With PBEsol, we obtain for Al$_2$MnSi [P6$_3$/mmc, hexagonal] a volume of 14 Å³ per atom.

Calculations on BaPtH2 [R-3m] with HSE06 yield a volume of 19 Å³ per atom.